Calculated properties

The recoil ejection of Si(OH)2 from the surface of amorphous SiO2 carrying 2.1 Me3SiO and 2.1 OH per square nanometre (17.43 eV recoil of Si(OH)2 as a whole along the outward surface normal, 2 Si-O bonds to the surface, Si 4.83 Å below the highest atom, 1.45 nm² cell, 0 K, single trajectory, departing fragment = kicked atoms plus any ligands still attached, minus any atoms that broke away) was studied in r2SCAN molecular dynamics (remark: may be off, as the trajectory didn't conserve energy well; a learned potential made the glass), where its Δz(t = 340.7 fs) of the outgoing fragment equals 6.50 Å, its Δz(t = 395.72 fs) of the outgoing fragment equals 7.01 Å, its Δz(t = 454.26 fs) of the outgoing fragment equals 7.50 Å and its Δz(t = 501.87 fs) of the outgoing fragment equals 8.01 Å.
Within r2SCAN molecular dynamics, the recoil ejection of Hf from the surface of monoclinic HfO2(001) after fluorination, with 7.6 bridging F per nm² (kick 50° from the outward normal at a random open azimuth to the Hf atom, which has 4 Hf-O and 2 Hf-F bonds to the surface and lies 1.13 Å below the highest atom, 1.06 nm² cell at 0 K, one trajectory after a recoil of 36.23 eV, the departing fragment being the kicked atoms with any ligands that hung on them, less any that have broken away) (remark: may be off, as the trajectory didn't conserve energy well) is found to have a Δz(t = 117.59 fs) of the outgoing fragment of 3.50 Å, a Δz(t = 152.63 fs) of the outgoing fragment of 4.00 Å and a Δz(t = 193.41 fs) of the outgoing fragment of 4.51 Å.